DFT results

* Sc$_7$La (#225): r2SCAN bulk modulus 47 GPa
* NiHf$_2$C (#63): r2SCAN colour CIELAB (L*) 75, colour CIELAB (a*) 0.00, colour CIELAB (b*) -1, colour CIELAB (C*) 1
* InAgBaF$_6$ (#149): r2SCAN bulk over shear modulus 4.39, longitudinal sound speed 3.71 km/s, transverse sound speed 1.55 km/s, mean sound speed 1.76 km/s, Debye temperature 198 K, minimum lattice thermal conductivity 0.54 W/(m K)
* UAg$_2$Rb$_2$Se$_4$ (#12): r2SCAN+rVV10 net magnetic moment 0.0 μB/atom
* Zn$_3$NiMg$_2$ (#166): r2SCAN bulk modulus 93 GPa
* TaLiSe$_3$ (#5): r2SCAN nearest neighbours (Ta–Se) 2.40 Å, nearest neighbours (Li–Se) 2.70 Å
* ZnPt$_3$Y$_4$ (#44): r2SCAN reflectance (450 nm) 44 %, reflectance (550 nm) 46 %, reflectance (633 nm) 61 %, reflectance (650 nm) 63 %
* C$_{15}$H$_{14}$BrNO$_4$ (#1): r2SCAN+rVV10 electron density of states mass 5.7 m_e, effective density of conduction states at 300 K 3.4e+20 per cm³, distance to the next conduction band 0.05 eV, hole mass 7.4 m_e, hole density of states mass 6.9 m_e, effective density of valence states at 300 K 4.6e+20 per cm³
* Zn$_4$RuY$_5$ (#123): r2SCAN shear modulus 37.6 GPa, Young's modulus 96.3 GPa, Poisson ratio 0.28, density 6.08 g/cm³, hydrostatic bulk modulus 72.3 GPa, universal anisotropy index 0.26
* C$_{14}$H$_{13}$ClCuN$_2$O$_6$ (#2): r2SCAN+rVV10 electrons per atom (filled shells, N 2p) 3.6, band centre from the valence band top (filled shells, N 2p) -5.29 eV, electrons per atom (filled shells, H 1s) 0.6, band centre from the valence band top (filled shells, H 1s) -6.16 eV, electrons per atom (filled shells, Cu 3d) 9.3, band centre from the valence band top (filled shells, Cu 3d) -2.02 eV
* GaNb$_3$P$_6$O$_{24}$ (#146): r2SCAN electrons per atom (filled shells, P 3p) 1.0, band centre from the valence band top (filled shells, P 3p) -5.14 eV, electrons per atom (filled shells, O 2p) 5.0, band centre from the valence band top (filled shells, O 2p) -2.88 eV
* Sn$_2$Ba$_3$Ge$_2$ (#71): r2SCAN unscreened plasma energy of free electrons 2.80 eV, least unscreened plasma energy over polarisations 1.44 eV, lowest plasmon 10.57 eV, sunlight absorbed by an opaque piece 57 %, daylight through a 10 nm film 32 %, width of hyperbolic range 0.09 eV
* AuPt$_2$PdO$_6$ (#65): r2SCAN states at the Fermi level 0.13 per eV per atom
* TmDy$_2$Li$_3$Se$_6$ (#12): HSE06 (remark: 4f levels left out) calculated least direct gap 2.98 eV
* Al$_4$AgPdSr$_2$ (#38): r2SCAN formation energy -0.5 eV/atom
* V$_3$SeI$_3$Br$_4$ (#1): r2SCAN+U+rVV10 shifted to the HSE06 gap calculated onset above band gap 0.08 eV, onset of direct absorption at 10 per μm 1.63 eV, direct absorption at 589 nm 12 per μm, efficiency of an ideal solar cell 0.5 μm thick by direct absorption 29.0 %
* ordered Sr$_{1.5}$Ca$_{0.5}$Sb (#71): r2SCAN+rVV10 states at Fermi level with spin-orbit coupling 0.21 per eV per atom
* Au$_3$Ag$_2$Ca$_2$ (#12): r2SCAN shear modulus 23.7 GPa, Young's modulus 64.2 GPa, Poisson ratio 0.35, density 9.74 g/cm³, hydrostatic bulk modulus 72.8 GPa, universal anisotropy index 0.29
* MgNi2-type Zn$_2$Ta: r2SCAN calculated band gap with spin-orbit coupling 0.00 eV
* hexagonal MoSi$_2$: r2SCAN electron density of states mass 0.89 m_e, effective density of conduction states at 300 K 2.1e+19 per cm³, distance to the next conduction band 0.60 eV, hole mass 0.51 m_e, hole density of states mass 1.0 m_e, effective density of valence states at 300 K 2.6e+19 per cm³
* Sn$_2$La$_4$P (#12): r2SCAN electrons per atom (filled shells, La 5d) 2.1, band centre from the Fermi level (filled shells, La 5d) -1.76 eV, electrons per atom (filled shells, La 4f) 0.1, band centre from the Fermi level (filled shells, La 4f) -1.49 eV, electrons per atom (filled shells, Sn 5s) 1.4, band centre from the Fermi level (filled shells, Sn 5s) -7.11 eV
* Ga$_4$Ir$_3$RuY$_2$ (#115): r2SCAN elastic constant (C11) 198 GPa, elastic constant (C12) 97.2 GPa, elastic constant (C13) 133 GPa, elastic constant (C33) 192 GPa, elastic constant (C44) 13.9 GPa, elastic constant (C66) 32.1 GPa
* BaAgSF (P4/nmm): GW (G0W0 from r2SCAN) calculated least direct gap 2.83 eV, quasiparticle weight at valence top 0.77, quasiparticle weight at conduction bottom 0.81, calculated band gap with spin-orbit coupling 2.82 eV, calculated least direct gap with spin-orbit coupling 2.82 eV
* CrAlInF$_6$ (#5): r2SCAN with spin–orbit coupling magnetic anisotropy constant 0.48 MJ/m³, magnetic anisotropy energy 0.43 meV per magnetic atom, magnetic anisotropy field 3.7 T, magnetic hardness parameter 2.40, bound on the energy product 21 kJ/m³, spin magnetisation 0.32 T